First-principles data

crystal	symmetry	case	method	remark	result
B15BaK7O30Y2	R32, no. 155	F substituting for O (F(O)), 18f (0.04, 0.15, 0.63)	r2SCAN with HSE06 band edges	-	emission width at 300 K (hole capture at charge 0) 1.14 eV
CoRu intermetallic	Pmma, no. 51	(101) surface, outermost layer Co, subsurface Ru	r2SCAN	-	work function 4.59 eV
Cu3S4Sb	Pmn2_1, no. 31	W substituting for Sb (W(Sb)), in the growth regime where the defect forms most readily	r2SCAN with HSE06 band edges	further charges may be stable	formation energy with Fermi level in mid gap 1.32 eV
hafnium tantalum carbide (Hf3TaC4)	R-3m, no. 166	(01-12) surface, outermost layer half a layer of Hf, subsurface 2 C	r2SCAN	-	surface energy 3.19 J/m²
rubidium lead chromium oxide (Rb2PbCr2O8)	R-3m, no. 166	(0001) surface, outermost layer Rb, subsurface 3 O	r2SCAN	-	surface energy 0.22 J/m²
ε-InNi	-	one indium and one nickel atom with their lattice sites swapped, charge: 0	r2SCAN	-	energy to exchange two nearby atoms 2.18 eV
ordered ZnTe0.75Se0.25	P-43m, no. 215	Eu substituting for Zn (Eu(Zn)), in the growth regime where the defect forms most readily	r2SCAN+rVV10 with HSE06 band edges	-	formation energy with Fermi level at valence band top (charge +2) 2.37 eV; formation energy with Fermi level at valence band top (charge +1) 1.65 eV; formation energy with Fermi level at valence band top (charge 0) 1.86 eV; formation energy with Fermi level at valence band top (charge -1) 4.70 eV
rubidium lead oxide (Rb2PbO3)	Pnma, no. 62	F substituting for O (F(O)), 4c position, (x, y, z) = (0.34, 0.25, 0.39), growth chemical potentials minimizing the defect's E_form	r2SCAN with HSE06 band edges	further charges may be stable	formation energy with Fermi level in mid gap 0.52 eV
α-aluminum oxide	-	F-Ge pair (F(O)–Ge(Al))	r2SCAN	-	metastable transition level above valence band (+2/+1) 4.00 eV; metastable transition level above valence band (+1/0) 3.60 eV; metastable transition level above valence band (0/-1) 6.71 eV; metastable transition level above valence band (-1/-2) 6.49 eV
trigonal magnesium bismuthide	-	vacant Bi site (Va(Bi)), in the growth regime where the defect forms most readily	r2SCAN+rVV10 with HSE06 band edges	further charges may be stable	formation energy with Fermi level at valence band top (charge +1) 1.20 eV; formation energy with Fermi level at valence band top (charge 0) 1.44 eV
manganese titanium selenide (MnTi2Se6)	C2/m, no. 12	-	r2SCAN+rVV10	-	exfoliation energy 20.6 meV/Å²; exfoliation energy 74 meV/atom; exfoliation energy from a better stacking 20.9 meV/Å²; layer states at Fermi level 0.18 per eV per atom; layer band overlap 0.21 eV
Hf2Pd2AlSb	I-42d	Te on Sb's site, in the growth that favours it most	r2SCAN with HSE06 band edges	-	formation energy with Fermi level at valence band top (charge +1) 0.44 eV; formation energy with Fermi level at valence band top (charge 0) 1.11 eV
Al2CaO6Si	Cc, no. 9	neutral vacant O site (Va(O)), Wyckoff position 4a at (0.14, 0.26, 0.46), O-rich limit	r2SCAN	-	defect formation energy 6.05 eV
lead tin telluride (PbSnTe2)	R3m, no. 160	interstitial Pb (Pb(i)), in the growth regime where the defect forms most readily	r2SCAN+rVV10 with HSE06 band edges	further charges may be stable	formation energy with Fermi level in mid gap 1.30 eV
Y2C electride	R-3m	dilute Cu solute	r2SCAN+rVV10	it replaces C; with a chemical potential of -1.28 eV for the replaced atom	heat of solution from its element 1.21 eV
iron silicide (Fe7Si)	I4/mmm, no. 139	(110) surface, outermost layer Fe3Si, subsurface 4 Fe and, on the other side, outermost layer 4 Fe, subsurface Fe3Si	r2SCAN	-	mean surface energy 2.39 J/m²; mean tensile surface stress averaged over directions 2.4 N/m
CaSn2O5	P-1	(001) surface, ending in O over O and Ca, from the bulk band edges	r2SCAN	-	ionization potential 7.23 eV
Sc0.25Y0.75AlO3	Pnma, no. 62	configurationally random alloy	HSE06	-	theoretical band gap with spin-orbit coupling 6.56 eV
lanthanum copper tin sulfide (LaCuSnS3)	Cmcm, no. 63	-	r2SCAN	-	theoretical band gap 1.47 eV
Ga0.65In0.35TaO4	P2/c, no. 13	configurationally random alloy	HSE06	-	theoretical band gap 5.24 eV
strontium zinc nitride (Sr2ZnN2)	I4/mmm, no. 139	-	r2SCAN	-	nearest neighbours (Zn–N) 1.82 Å; nearest neighbours (Sr–N) 2.54 Å
pentacopper silicide (Cu5Si)	P-62m, no. 189	(10-10) surface, outermost layer CuSi, subsurface 2 Cu	r2SCAN	-	work function 4.58 eV
GeSSe	P2_1/c, no. 14	vacant Ge site (Va(Ge))	r2SCAN+rVV10 with HSE06 band edges	further charges may be stable	transition level above valence band (+2/0) 0.98 eV; transition level below conduction band (+2/0) 1.63 eV; transition level above valence band (0/-1) 1.64 eV; transition level below conduction band (0/-1) 0.98 eV; transition level above valence band (-1/-2) 1.80 eV; transition level below conduction band (-1/-2) 0.81 eV
Sr2CaBN3	P4/mmm	N on B's site	r2SCAN with HSE06 band edges	further charges may be stable	zero phonon line (hole capture at charge -1) 1.39 eV; relaxation energy (hole capture at charge -1) 0.94 eV; mean phonon energy (hole capture at charge -1) 97 meV; classical barrier to nonradiative capture (hole capture at charge -1) 0.05 eV
Ag2Al2TeS3	C2	(110) surface, ending in S over Al, from the bulk band edges	r2SCAN	-	ionization potential 6.14 eV
AsPSiZn	Cc, no. 9	O substituting for P (O(P)), in the growth regime where the defect forms most readily	r2SCAN with HSE06 band edges	-	formation energy with Fermi level in mid gap 2.25 eV
triclinic nickel metavanadate (11-1) surface	-	outermost layer 3 O, subsurface Ni, from the bulk band edges	r2SCAN+U	-	electron affinity 5.39 eV
copper(I) hexafluoroantimonate (CuSbF6)	Fm-3m, no. 225	(100) surface, outermost layer F, subsurface CuSbF4	r2SCAN	-	tensile surface stress averaged over directions 1.0 N/m
BaCu6Ge2S8	Pbcm	Sb on Ge's site, site 4c at 0.01 0.25 0, in the growth that favours it most	r2SCAN with HSE06 band edges	-	formation energy with Fermi level at valence band top (charge +1) 0.10 eV; formation energy with Fermi level at valence band top (charge 0) 1.13 eV; formation energy with Fermi level at valence band top (charge -1) 2.23 eV
alpha-TiNBr	Pmmn	O on Br's site, in equilibrium with the phases into which the crystal would decompose	r2SCAN+rVV10 with HSE06 band edges	-	formation energy with Fermi level at valence band top (charge +1) 2.36 eV; formation energy with Fermi level at valence band top (charge -1) 2.64 eV
As4BeSi2Zn	I-4, no. 82	P substituting for Si (P(Si)), 2d site at (0, 0.5, 0.75)	r2SCAN with HSE06 band edges	-	emission width at 300 K (hole capture at charge 0) 0.25 eV
CdGeO5Pt	C2/c, no. 15	F substituting for O (F(O)), 4e site (0, 0.09, 0.25), in equilibrium with the decomposition products of the host	r2SCAN with HSE06 band edges	-	formation energy with Fermi level at valence band top (charge +1) 0.40 eV; formation energy with Fermi level at valence band top (charge 0) 2.15 eV; formation energy with Fermi level at valence band top (charge -1) 3.98 eV